Q: What does HSE06 ΔSCF on r²SCAN+rVV10 geometries give for a surface Ga atom (bonded to 3 As, and to O of the adsorbate; 0.4 Å below the adsorbate-free surface's top heavy atom) beside reacted H2O2 (split into OH (on As) and OH (on Ga)) on clean In0.5Ga0.5As(110) surface (adsorbed at a surface density of 0.69 × 10¹⁴ per cm²) (remark: its lab check passed, but had no case like this; the alloy is an ordered stand-in; other products may be lower)?
A: The gallium 2p3/2 core-electron binding energy shift (ΔCEBE) from the same level in the substrate is -0.46 eV.

Q: What does HSE06 ΔSCF on r²SCAN+rVV10 geometries give for a Ga atom (in C2H6Ga; bonded to 2 C, and to 2 O of the surface) of the adsorbed product of the step GaMe3 → GaMe2* + Me* on adsorbate-free wurtzite-type ZnO(10-10) (adsorbed at a surface density of 0.75 × 10¹⁴ per cm²) (remark: not checked against measurements; the product may have lower forms)?
A: The Ga 2p3/2 binding energy shift relative to Ga bonded to 3 C in gas-phase trimethylgallium is -0.83 eV.